r2SCAN predicts that TaTi3C2 (space group R-3m) has a free-carrier plasma energy without interband screening of 3.78 eV, a lowest principal unscreened plasma frequency of 3.70 eV, a lowest plasmon excitation energy of 18.83 eV, an absorptance averaged over the solar spectrum in the opaque limit of 47 %, a visible light transmittance of a 10 nm film of 29 % and a width of the hyperbolic frequency range of 0.00 eV.